We ran DFT-r2SCAN on Fe4ScZn8 in I4/mmm and found that its N(E_F) is 0.59 per eV per atom.
We ran DFT-r2SCAN on K2PaWO6 in Fm-3m and found that its N(E_F) is 0.43 per eV per atom.
We ran r²SCAN+rVV10 on BaGaSr in I4mm and found that its N(E_F) is 0.65 per eV per atom.
When Ga2Pd3Sr3 in Pnma is calculated with DFT-r2SCAN, the N(E_F) is 0.34 per eV per atom.
When In5Mg3 in Cm is calculated with DFT-r2SCAN, the N(E_F) is 0.38 per eV per atom.
When Bi2Li3Pr in P-3m1 is calculated with DFT-r2SCAN, the N(E_F) is 0.027 per eV per atom.
We ran DFT-r2SCAN on Ir6Ta7 in R-3m and found that its N(E_F) is 0.84 per eV per atom.
When Cr3MnSe8Tl3 in R-3m is calculated with DFT-r2SCAN, the N(E_F) is 0.14 per eV per atom.
We ran r²SCAN+rVV10 on GeRhSe4 in C2/m and found that its N(E_F) is 0.44 per eV per atom.
We ran DFT-r2SCAN on Ga4In3Zn2 in C2/m and found that its N(E_F) is 0.37 per eV per atom.
We ran DFT-r2SCAN on MnAu14Al in P4/mmm and found that its N(E_F) is 0.31 per eV per atom.
We ran DFT-r2SCAN on CoSc2Sn2 in I41/amd and found that its N(E_F) is 0.31 per eV per atom.
We ran DFT-r2SCAN on La3Pt4Ge2 in C2/m and found that its N(E_F) is 0.57 per eV per atom.
We ran DFT-r2SCAN on Ti8BiSb2 in C2/m and found that its N(E_F) is 0.55 per eV per atom.
We ran DFT-r2SCAN on Co2Si3 in P-4c2 and found that its N(E_F) is 0.50 per eV per atom.
We ran DFT-r2SCAN on YCoNiSi2 in I-4m2 and found that its N(E_F) is 0.38 per eV per atom.